1. trigonal praseodymium oxysulfide (Pr2O2S) in #164: GGA-PBEsol energy to promote an f electron to empty band states (Hubbard-I limit) 4.8 eV